Computed values

| compound | space group | functional | net magnetic moment [μB per atom] |
|---|---|---|---|
| SrNbO3 (strontium niobium oxide) | Pnma, #62 | r2SCAN | 0.0 |